Simulation summary

Formula, Space group, Case, Method, Remark, Result
PF* → F* + P* on Ir(111), -, -, harmonic transition-state theory on optB88-vdW//rev-vdW-DF2, the same calculation in rev-vdW-DF2 missed its lab check on barriers, "log10 of the forward rate constant in s⁻¹ (200 °C) 3.5; log10 of the forward rate constant in s⁻¹ (300 °C) 5.1; log10 of the forward rate constant in s⁻¹ (400 °C) 6.3; log10 of the backward rate constant in s⁻¹ (300 °C, per site at unit coverages) 9.2"
TaAl3, I4/mmm, "slip by 1/2[11-1] on (112), between atomic planes 2.29 Å apart", DFT-r2SCAN, not checked against measurements, unstable stacking fault energy (relaxed only along the normal) 1923 mJ/m²; fraction of the slip at the energy's maximum (relaxed only along the normal) 0.69; greatest restoring stress (relaxed only along the normal) 19.65 GPa
"WO3(001) (monoclinic, clean surface)", -, "ordered monolayer of the phosphonic acid C12H27O3P (R-PO(OH)2 → RPO3H* + H*, R = dodecyl, H* on a surface anion), coverage 1.84 molecules nm⁻², 1 per surface cell", rev-vdW-DF2, "this kind of calculation missed its lab check; such changes were mostly too negative; protons moved, so the layer isn't quite the equation's product", "change in work function on coating (the step in the vacuum level, with no band bending) -1.12 eV"
reaction TaCp(CO)4* → Ta(cyclo[CCHCHCHCH])(CO)4* + H* on Si-terminated TaSi2(10-12), -, -, r2SCAN+rVV10//rev-vdW-DF2, the same calculation in rev-vdW-DF2 missed its lab check; the surface itself rearranges, activation barrier from the adsorbed reactant 1.07 eV; energy of the transition state relative to the gas-phase reactant -0.32 eV
gas-phase dissociation InMe2(CF3)⁺ → InMe2⁺ + CF3, -, -, ωB97M-V//ωB97X-D3(BJ), not checked against measurements, dissociation energy at 0 K 0.18 eV
SCl⁻ formation by electron attachment to gas-phase SFCl with loss of a neutral fluorine atom, -, -, PBE0-D3(BJ)//ωB97X-D3(BJ), not checked against measurements, thermochemical threshold energy at 0 K 1.08 eV
dissociation step Mo(OH)Cl4(ad) → MoCl4(ad) + OH(ad) on β-Mo2N(001) with mixed Mo/N termination, -, -, RPBE//rev-vdW-DF2, -, activation barrier from the adsorbed reactant 0.92 eV
vacuum-separated Hf0.5Zr0.5O2 (010) slab containing 6 cation planes and constructed from the nonpolar orthorhombic structure (space group Pbcn), -, "indexed using lattice parameters 4.9, 5.7 and 5.2 Å, alternating planes of hafnium and zirconium, uptake of 1 H2O per 26 Å² cell on each face", PBEsol on r2SCAN+rVV10 geometries, not checked against measurements; it may have no barrier to the lower form; only metastable, energy relative to the bulk monoclinic (P21/c) phase and free H2O at 0 K 290.9 meV per cation
ReAl6, "Cmcm, orthorhombic", "jump of one matrix aluminum atom into an adjacent vacant aluminum site, Al(8g) → equivalent site, jump length 2.74 Å, fractional displacement (-0.36, 0, 0)", LAK + a wind-force scattering model, the same calculation in r2SCAN missed its lab check; its sign is often wrong in transition metals, "electron-wind coefficient K, the wind's effective charge times the resistivity (negative if pushed along the electron flow) (current along the jump) 134 μΩ cm"
β-silicon nitride, -, "As_N, on N bonded to 3 Si at 1.74 Å on average, magnetization 0 μB per cell at charge 0 and 1 μB per cell at charge -1", DD-r2SCAN, one charge is never the lowest (negative U); such values missed their lab check, "relaxation energy (charge 0, from the geometry of charge -1) 1.99 eV; Huang Rhys factor (charge 0, from the geometry of charge -1) 40; effective phonon energy (charge 0, along the 0/-1 configuration coordinate) 46 meV; effective phonon energy (charge -1, along the 0/-1 configuration coordinate) 48 meV; emission width at 0 K (hole capture at charge -1) 0.77 eV"
a single Mo adatom on Ta(110) with Ga in a quarter of its top layer, -, -, r2SCAN+rVV10, the added element's arrangement is assumed, distance to the nearest Ta atom (at the easiest hop's saddle) 2.41 Å; height above the clean surface's outermost atom (at the easiest hop's saddle) 1.78 Å; Bader charge (at the easiest hop's saddle) -0.34 e; magnitude of its Hirshfeld spin moment (at the easiest hop's saddle) 1.00 μB
the gas-phase dissociation Nb(SH)3 → Nb(SH)2 + SH, -, -, ωB97M-V//ωB97X-D3(BJ), not checked against measurements; the neutral has a lower form, bond dissociation energy at 0 K 3.51 eV
gallium nitride, -, "Zr_i diffusion, path: the lowest for long-range travel within one plane, charge +2", DFT-PBEsol, not checked against measurements, migration barrier 1.52 eV
hydroxylated m-ZrO2(-111) surface (4.5 bridging OH/nm²), -, "tricarbonyl(trimethylenemethane)ruthenium adsorbed, simulation cell cross-section 1.33 nm²", transition-state theory on rev-vdW-DF2//r2SCAN+rVV10, not checked against measurements, Arrhenius activation energy of molecular desorption (250 °C) 0.47 eV; log10 of the rate constant of molecular desorption in s⁻¹ (150 °C) 11.8; log10 of the rate constant of molecular desorption in s⁻¹ (250 °C) 12.9
tetragonal BaTiO3, P4mm, Sb on Ti's site, DFT-HSE06, the perfect host is probably unstable at 0 K; this method missed its lab check, highest stable charge 1 e
Mg4BaSi3, "P4/mmm, tetragonal", r2SCAN-relaxed structure, r2SCAN+SOC + Boltzmann transport with a constant mean free path, the same calculation in r2SCAN missed its lab check, apparent carrier density from the size of the mean Hall coefficient at 295 K 0.100 ×10²² cm⁻³; Hall mobility at 295 K per nm of mean free path 5.36 cm²/(V s)